DFT results

COTe (R3m), -1% axial strain in the [11$\bar{2}$0] direction / HSE06+D3 (remark: doubtful: the differences between the cells may be largely numerical noise or rounding) / lowest optical-branch frequency at the BZ center (negative for an imaginary mode): 68.31 cm^-1
OsS$_2$Cl$_{12}$ (C2/m) / rVV10 / B$_0$: 11 GPa
Ti2Cu3Ag3 (Pmm2), +2.4% biaxial strain in the (001) plane / DFT (r2SCAN) / d$_{max}$ from Ti to its first coordination shell: 2.920 angstrom / (001) out-of-plane strain: -2.046 %
CoNbTa$_2$Zr$_2$ (C2/m), +2% axial strain in the [001] direction / DFT (r2SCAN) / d$_{max}$ from Zr to its first coordination shell: 3.400 angstrom / avg. transverse strain ε$_T$: -0.637 %